Calculated properties

1. ScFeKS<sub>3</sub> (#11): r2SCAN shifted to the HSE06 gap refractive index for 589 nm light polarised at an angle of 29° to the b-axis 1.48, refractive index at 589 nm in a direction 28° from the a axis 2.16, refractive index at 54° from [001] at a wavelength of 589 nm 3.18
2. ErYCBr2 (P3m1): r2SCAN+rVV10 (remark: 4f levels left out) E_above_hull 2 meV/atom, volumetric mass density 6.11 g/cm³
3. Ti<sub>3</sub>La<sub>2</sub>BaO<sub>10</sub> (#63): DFT-r2SCAN 3d-projected electron count per Ti site in the occupied bands 2.0, titanium 3d band centre (filled states only, valence band top at zero) -2.82 eV, 2p-projected electron count per O site in the occupied bands 4.9, oxygen 2p band centre (filled states only, valence band top at zero) -1.92 eV
4. SnTl<sub>2</sub>K<sub>2</sub>Cl<sub>6</sub> (#12): DFT-HSE06 calculated VBM–CBM gap 3.5 eV
5. PuCd<sub>2</sub>K<sub>2</sub>Te<sub>4</sub> (#12): r2SCAN+rVV10 mean atomic volume 34 A^3/atom
6. VPd5Zn4 (P4/mmm): DFT-r2SCAN minimum palladium–zinc bond distance d<sub>min</sub> 2.64 Å, minimum vanadium–palladium bond distance d<sub>min</sub> 2.73 Å
7. Ir<sub>2</sub>WTa (#51): DFT-r2SCAN distance between nearest tungsten atoms 2.70 Å, minimum tungsten–iridium bond distance d<sub>min</sub> 2.71 Å, minimum tantalum–iridium bond distance d<sub>min</sub> 2.76 Å
8. Ni<sub>8</sub>Mg<sub>2</sub>YSr (#160): DFT-r2SCAN E<sub>f</sub> -0.2 eV atom⁻¹